Calculated properties

monoclinic hafnium dioxide, Ag atom occupying a Hf lattice site, charge +2, spin 1/2, about C1 symmetry, nucleus: Ag with 6 O at 1.95 to 2.10 Å, part of the defect, 2.84 Å from the atom with the most spin by DD-PBE0 on HSE06 geometries -> atomic spin population (Voronoi partitioning) -0.002 electrons
4H-carborundum [P6<sub>3</sub>mc, hexagonal], complex formed by a B atom occupying a C lattice site and a Mg atom occupying a Si lattice site, 4H polytype, charge 0, spin 1/2, on the hexagonal site of Si and the quasi-cubic site of C, about C1 symmetry, nucleus: C with 3 Si at 1.83 to 1.85 Å and 1 Mg at 2.07 Å, 3.43 Å from the atom with the most spin by r²SCAN on HSE06 geometries (remark: this charge is never the stable one) -> atomic spin population (Voronoi partitioning) 0.104 electrons